FePtNi6 (Pmm2), -1% biaxial strain in the (001) plane
functional: TPSS
DOS within ~0.2 eV of EF: 1.237 states/eV per atom
spin polarization around the Fermi energy: -71.69 %
max. atomic spin moment ms: 2.963 μ_B